First-principles data

HSE06//r2SCAN+rVV10 gives the removal of one surface atom as GeF(g) on Ge(100)-(2×1), with one Cl on each dimer atom, after replacing 3.1 Cl per nm² by F (1.28 nm² cell) (remark: not checked against measurements; an upper bound) an energy of removal at the most favourable site found, using surface ligands where any are needed of 4.32 eV.